First-principles data

compound & case & theory & remark & result \\
\hline
AlMe3 adsorbed on GaN(10-10), with one OH on each top Ga and one H on each top N & coverage 1.01 per nm², intact & r2SCAN+rVV10 & - & surface distortion energy 0.34 eV; adsorbate preparation energy 0.37 eV; ΔE_int of the deformed adsorbate and slab -2.26 eV; E_ads,nl (nonlocal dispersion part of the adsorption energy) -0.37 eV \\
Si0.5Ge0.5(100)-(2×1) with Cl-capped dimers (one Cl per dimer atom) and adsorbed MoF6 & intact molecule, surface coverage 0.82 nm^-2 & r2SCAN+rVV10 & the gap nearly closes, so it's sensitive to the cell and method; one random arrangement of the alloy & surface distortion energy 0.05 eV; adsorbate preparation energy 0.00 eV; ΔE_int of the deformed adsorbate and slab -0.34 eV; E_ads,nl (nonlocal dispersion part of the adsorption energy) -0.25 eV \\
SiF4 on β-Si3N4(0001) (6.0 F/nm², 6.0 NH/nm²) & intact molecule, surface coverage 0.67 nm^-2 & r2SCAN+rVV10 & - & surface distortion energy 0.01 eV; adsorbate preparation energy 0.00 eV; ΔE_int of the deformed adsorbate and slab -0.37 eV; E_ads,nl (nonlocal dispersion part of the adsorption energy) -0.19 eV; ΔE_ZPE on adsorption 0.02 eV; largest harmonic wavenumber of the adsorbed species 1034 cm⁻¹ \\
SO2/monoclinic ZrO2(-111) adsorption system, bare surface & intact molecule, surface coverage 0.75 nm^-2 & r2SCAN+rVV10 & - & surface distortion energy 1.92 eV; adsorbate preparation energy 0.53 eV; ΔE_int of the deformed adsorbate and slab -4.83 eV; E_ads,nl (nonlocal dispersion part of the adsorption energy) -0.30 eV; ΔE_ZPE on adsorption 0.08 eV; largest harmonic wavenumber of the adsorbed species 983 cm⁻¹ \\
O2 adsorbed on the hydroxylated (10-10) surface of wurtzite ZnO carrying 3.0 terminal OH, 3.0 bridging OH and 3.0 H2O per nm² & intact molecule, surface coverage 0.75 nm^-2 & r2SCAN+rVV10 & - & surface distortion energy 0.00 eV; adsorbate preparation energy 0.00 eV; ΔE_int of the deformed adsorbate and slab -0.19 eV; E_ads,nl (nonlocal dispersion part of the adsorption energy) -0.11 eV; ΔE_ZPE on adsorption 0.02 eV; largest harmonic wavenumber of the adsorbed species 1618 cm⁻¹ \\
SiMe3(NEt2) adsorbed on Ru(0001), with a quarter layer of O in hcp hollows (2×2) & intact molecule, surface coverage 0.99 nm^-2 & r2SCAN+rVV10 & - & surface distortion energy 0.03 eV; adsorbate preparation energy 0.16 eV; ΔE_int of the deformed adsorbate and slab -1.54 eV; E_ads,nl (nonlocal dispersion part of the adsorption energy) -0.82 eV \\
PF5 adsorbed on the clean Cu(111) surface & intact molecule, surface coverage 1.14 nm^-2 & r2SCAN+rVV10 & - & surface distortion energy 0.00 eV; adsorbate preparation energy 0.00 eV; ΔE_int of the deformed adsorbate and slab -0.27 eV; E_ads,nl (nonlocal dispersion part of the adsorption energy) -0.21 eV; ΔE_ZPE on adsorption 0.00 eV; largest harmonic wavenumber of the adsorbed species 1002 cm⁻¹ \\
GeBr4 adsorbed on hydroxylated α-Al2O3(0001), with 15.3 bridging OH per nm² & coverage 0.73 per nm², intact & r2SCAN+rVV10 & - & surface distortion energy 0.01 eV; adsorbate preparation energy 0.01 eV; ΔE_int of the deformed adsorbate and slab -0.56 eV; E_ads,nl (nonlocal dispersion part of the adsorption energy) -0.35 eV; ΔE_ZPE on adsorption 0.01 eV; largest harmonic wavenumber of the adsorbed species 328 cm⁻¹ \\
EtCOOH adsorbed on bare cubic TaN(100), distorted & intact molecule, surface coverage 0.65 nm^-2 & r2SCAN+rVV10 & the thin slab distorts; the surface is metastable, as it has a lower form; at best metastable, as a reacted form is lower in r2SCAN+rVV10 & surface distortion energy 0.39 eV; adsorbate preparation energy 2.64 eV; ΔE_int of the deformed adsorbate and slab -5.18 eV; E_ads,nl (nonlocal dispersion part of the adsorption energy) -0.46 eV \\
SiMe3(OMe) adsorbed on bare anatase TiO2(101) & intact molecule, surface coverage 0.86 nm^-2 & r2SCAN+rVV10 & - & surface distortion energy 0.23 eV; adsorbate preparation energy 0.23 eV; ΔE_int of the deformed adsorbate and slab -1.59 eV; E_ads,nl (nonlocal dispersion part of the adsorption energy) -0.45 eV \\
SiMe3Cl adsorbed on 4H-SiC(0001), with one H on each top Si atom & intact molecule, surface coverage 1.02 nm^-2 & r2SCAN+rVV10 & - & surface distortion energy 0.00 eV; adsorbate preparation energy 0.00 eV; ΔE_int of the deformed adsorbate and slab -0.27 eV; E_ads,nl (nonlocal dispersion part of the adsorption energy) -0.24 eV \\
Zr(NMe2)4 adsorbed on bare Ge(100), with buckled dimers (p(2×2)) & intact molecule, surface coverage 0.78 nm^-2 & r2SCAN+rVV10 & - & surface distortion energy 0.56 eV; adsorbate preparation energy 2.36 eV; ΔE_int of the deformed adsorbate and slab -5.98 eV; E_ads,nl (nonlocal dispersion part of the adsorption energy) -0.89 eV \\